compound; space group; case; lab value; method; calculated largest gap near E_F [eV]; calculated occupied-unoccupied gap [eV]; cell spin magnetic moment [μ_B]; maximum atom-resolved spin moment [μ_B]
geikielite (magnesium metatitanate); R-3, no. 148; As_O defect, 1 out of 24; undoped MgTiO3 (geikielite, R-3): band gap = 3.7 eV; HSE06 hybrid DFT; 1.859; 1.859; 1; 0.409